First-principles data

* Mo(110) with 0.9 Cl per nm² on its terrace, etch step *Mo + *Cl → MoCl(g) (the Mo is an adatom, and takes Cl from the terrace), 1.12 nm² cell: RPBE//r2SCAN+rVV10 (remark: not checked against measurements; a higher saddle may lie on the way) activation barrier 0.56 eV, reverse barrier (from the adsorbed products) 0.03 eV
* hexagonal La2Ni2I (P-6m2), geometry optimized at the r²SCAN level: r2SCAN with spin–orbit coupling + Boltzmann transport with a constant mean free path (remark: not checked against measurements; without dispersion, so weakly bound layers or chains may lie too far apart) transverse orbital magnetoresistance Δρ/ρ (averaged over three axes, with field times mean free path at 100 T nm) 2.0 %, transverse orbital magnetoresistance Δρ/ρ (averaged over three axes, with field times mean free path at 1000 T nm) 53 %, longitudinal orbital magnetoresistance Δρ/ρ (averaged over three axes, with field times mean free path at 100 T nm) 0.42 %, longitudinal orbital magnetoresistance Δρ/ρ (averaged over three axes, with field times mean free path at 1000 T nm) 11 %
* bare (10-10)-oriented AlN substrate, etch step *NH + HBr(g) → Br (on 1 Al) + *NH-H (HBr splitting its H-Br bond; once the site has reacted with 1 HBr), computational cell spanning 0.93 nm² in the surface plane: r2SCAN+rVV10 zero-point correction to the activation barrier (from the adsorbed state) -0.07 eV, zero-point correction to the transition-state energy (relative to the separated reactants) -0.02 eV, zero-point correction to the adsorption energy before reaction 0.04 eV, zero-point correction to the reaction energy (from the separated reactants to the product) 0.16 eV
* Sr-doped polar orthorhombic ZrO2 (Pca2₁) with Sr on 3.12% of cation sites and charge-compensating vacancies on 1.56% of O sites, (111) film, 0% biaxial strain, Zr31SrO63 SQS cell, homogeneous polarization switching with polar and spacer layers interchanged: GGA-PBEsol (remark: not checked against measurements) switching barrier 44.2 meV per formula unit, energy of the reversed state relative to the start, with the dopants left in place 21.1 meV per formula unit, spontaneous polarization (half the charge switched along c) 49.6 μC/cm²
* gas-phase dissociative ionization e⁻ + TaMeCl → TaCl + CH3⁺ + 2 e⁻: CCSD(T)//ωB97X-D3(BJ) (remark: not checked against measurements; includes a large, rough spin-orbit shift; a ground state's spin is unsure) thermochemical threshold energy at 0 K 12.68 eV
* r-TiO2 (rutile phase), (110) film at +2% biaxial strain, space group Ima2, the ideal rutile cell's axes a ≤ b: r2SCAN+rVV10 (remark: not checked against measurements; functionals disagree on how polar it is; the cell is polar, so this may be a frozen ferroelectric's response; undoped rutile TiO2 comes out much too soft) ionic polarization from formal charges 2.5 μC/cm²
* nickel disilicide (NiSi2), (223)-oriented surface, structure: fluorite (C1), reconstruction: none, vicinal to: (111), terrace termination: full Si-Ni-Si layer, edge termination: second lowest in PBEsol energy at mid-range μ, least coordinated atom: Si (CN 5), Si surplus over bulk and terraces: 1 per period: GGA-PBEsol (remark: not checked against measurements) surface energy (chemical potentials midway between the pure elements' limits) 1.5 J/m2
* amorphous InGaZnO4 of low density (5.24 g/cm³), O atom (bonded to 1 In and 2 Ga; 2.48 Å from the defect) at interstitial H (charge -1; as H on metal; nearest metals Ga at 1.6 Å, Ga at 1.8 Å, Ga at 2.6 Å, Zn at 2.7 Å and Zn at 3.4 Å): HSE06 on r2SCAN geometries (remark: such values missed their lab check; a learned potential made the glass; usually not the lowest form at this charge) quadrupole coupling C_Q of ¹⁷O 5.44 MHz
* gas-phase dissociation SnCl2(NEt2) → SnCl(NEt2) + Cl: PBE0-D3(BJ)//ωB97X-D3(BJ) (remark: not checked against measurements) bond dissociation energy at 0 K 2.35 eV
* amorphous 3:1:2 indium-gallium-zinc oxide, Zn atom (bonded to 4 O; 3.96 Å from the defect) at an O vacancy holding one H (charge -1; as H on metal; the missing O was bonded to 2 In and 2 Zn; nearest metals In at 1.3 Å, In at 1.7 Å, In at 2.8 Å, Zn at 3.8 Å and Ga at 3.8 Å): HSE06 on r2SCAN geometries (remark: such values missed their lab check; a learned potential made the glass; metals trap two of the electrons, and in HSE06 such forms are almost never as stable as charge +1) quadrupole coupling C_Q of ⁶⁷Zn 30.7 MHz
* ε1-Cu3Ge (Pmmn), with the a axis shorter than b: RPBE + Boltzmann transport (remark: the same calculation in r2SCAN missed its lab check) phonon-limited resistivity at 373 K (along a) 9.85 μΩ cm, phonon-limited resistivity at 373 K (along b) 12.0 μΩ cm, phonon-limited resistivity at 373 K (along c) 15.1 μΩ cm, phonon-limited resistivity at 373 K (averaged over directions) 11.9 μΩ cm
* saddle-point configuration for an inward O hop at the Al-terminated Al3Ti(110) surface, the most weakly bound atom of an adsorbed layer of 10.0 O atoms/nm² (7 per cell), with the others left on the surface, between its most stable site up to 2.15 Å deep and that 2.15 to 5 Å deep: rev-vdW-DF2 (remark: the layer reconstructs the surface, and other reconstructions may be lower; rough, as the saddle is mainly a motion of other atoms) vibrational frequency of O in the fixed host (lower of two modes across the path) 333 cm⁻¹, vibrational frequency of O in the fixed host (higher of two modes across the path) 383 cm⁻¹
* reaction In(CH3)3(g) + SiH3N(CH3)2(g) → In(N(CH3)2)(CH3)2(g) + SiH3CH3(g) (ligand exchange): ωB97M-V//ωB97X-D3(BJ) Eckart tunneling factor at the highest transition state (100 °C) 1.1, Eckart tunneling factor at the highest transition state (200 °C) 1, Eckart tunneling factor at the highest transition state (300 °C) 1, Eckart tunneling factor at the highest transition state (400 °C) 1
* rutile TiO2 with 1 Zr for Ti in 8 formula units, (110) film at +2% biaxial strain, space group Cm: GGA-PBEsol (remark: not checked against measurements; for one orientation of the dopants) lowest zone-center optical phonon (24-atom cell, no LO-TO splitting) 54 cm-1, highest zone-center optical phonon (24-atom cell, no LO-TO splitting) 792 cm-1
* thermal ALD of MoSi2 on Si-terminated tetragonal MoSi2(112) using MoOCl4, SiHCl3 and H2 in sequence, doses: 10 Pa for 2 s then 100 Pa for 10 s then 100 Pa for 10 s, with 5 s purges: a mean-field microkinetic model on optB88-vdW//rev-vdW-DF2 (worse than guessing on published processes) (remark: this model missed its lab check; some by-products' volatility is assumed; saturation is unsure, as dense layers rebuild the surface; no growth of MoSi2, with solid SiO2 favoured; that may be false, as this functional puts deposition too far uphill) net Mo growth per cycle (100 °C) 0.00 atoms/nm², net Si growth per cycle (100 °C) 0.00 atoms/nm², net Mo growth per cycle (200 °C) 0.00 atoms/nm², net Si growth per cycle (200 °C) 0.00 atoms/nm², net Mo growth per cycle (400 °C) 0.00 atoms/nm², net Si growth per cycle (400 °C) 0.00 atoms/nm²
* β-trisilicon tetranitride, vacant N site, charge 0, spin 1/2, on the N site with 3 Si at a mean 1.73 Å, about Cs symmetry, nucleus: N with 3 Si at 1.72 to 1.75 Å, 4.59 Å from the atom with the most spin: HSE06 isotropic ¹⁴N hyperfine coupling a 19.8 MHz, axial ¹⁴N hyperfine coupling b (A∥ = a + 2b) 2.85 MHz, quadrupole coupling eQVzz/h of ¹⁴N -2.24 MHz, field-gradient asymmetry η 0.13, net spin on the atom (in its Voronoi cell) 0.058 electrons, net s spin on the atom (in its PAW sphere) 0.007 electrons